[r²SCAN] La₄MnOS₆ (P6₃mc), nitrogen replacing oxygen, 1 out of 4 (remark: not the ground state): lattice constant a = 9.542 Å, lattice constant c = 6.832 Å, mean distance from the doped site to its 4 nearest neighbours = 2.336 Å, change in volume per atom = 0.177 %
[HSE] Pd4Ge (Cmmm), (100) surface, 6.0 Å film (remark: doubtful): density of states within about 0.2 eV of the Fermi level = 0.363 states/eV per atom